Computed values

Q: What does DFT (PBEsol) give for Zr6AuSn in Pm-3?
A: The density of states N(E) averaged over approximately E_F ± 0.4 eV is 0.830 states/eV per atom.

Task: estimate the DFT (PBEsol) result for Ag3Au in Pmmn.
Answer: density of states N(E) averaged over approximately E_F ± 0.4 eV 0.276 states/eV per atom

Q: What does DFT (PBEsol) give for a neutral vacancy on the Al sublattice (6-fold site) in Ti6Al7 in R-3m (supercell of 52 atoms)?
A: The density of states N(E) averaged over approximately E_F ± 0.4 eV is 0.719 states/eV per atom.

Q: What does DFT (PBEsol) give for a Li substitutional on Au in Nb6RuAu in Pm-3 (on 1 of 4 sublattice sites)?
A: The density of states N(E) averaged over approximately E_F ± 0.4 eV is 0.805 states/eV per atom.

Q: What does HSE06 hybrid DFT give for a neutral In-on-Sc antisite in Sc2In2S in R-3m (35-atom cell)?
A: The density of states N(E) averaged over approximately E_F ± 0.4 eV is 0.445 states/eV per atom.

Task: estimate the HSE06 hybrid DFT result for Mg2Co4AsP3 in Amm2.
Answer: density of states N(E) averaged over approximately E_F ± 0.4 eV 0.364 states/eV per atom and mixing enthalpy with respect to I4/mmm MgCo2P2 and I4/mmm MgCo2As2 43.67 meV atom⁻¹

Task: estimate the optB88-vdW result for V substituting for Hf (4-fold site) in Hf2Ti6C5 in Cm (1 in 4).
Answer: density of states N(E) averaged over approximately E_F ± 0.4 eV 0.505 states/eV per atom

Task: estimate the HSE12s result for a W substitutional on Hf in Ca2HfIr3 in P6_3/mmc (16.7% W doping).
Answer: density of states N(E) averaged over approximately E_F ± 0.4 eV 0.460 states/eV per atom

Task: estimate the DFT (PBEsol) result for W3Si5C8 in Pm.
Answer: density of states N(E) averaged over approximately E_F ± 0.4 eV 0.362 states/eV per atom

Task: estimate the r2SCAN meta-GGA result for neutral Bi on the vanadium site in V2Pd9Bi in P4/mmm (supercell of 24 atoms).
Answer: density of states N(E) averaged over approximately E_F ± 0.4 eV 0.604 states/eV per atom, electron spin polarization in an energy window around E_F 40.90 %, total spin moment m_s of the cell 5.083 μB and maximum spin magnetic moment on a single atom 1.914 μB

Task: estimate the vdW-DF3-opt2 result for pyrite-type PdSe2.
Answer: density of states N(E) averaged over approximately E_F ± 0.4 eV 0.583 states/eV per atom

Q: What does DFT (PBEsol) give for a S substitutional on O (site 3 of 3) in LiRuPb2O6 in P2_1/c (on 1 of 24 sublattice sites)?
A: The density of states N(E) averaged over approximately E_F ± 0.4 eV is 0.379 states/eV per atom, the electron spin polarization in an energy window around E_F is 6.61 %, the total spin moment m_s of the cell is 3.546 μB and the maximum spin magnetic moment on a single atom is 0.689 μB.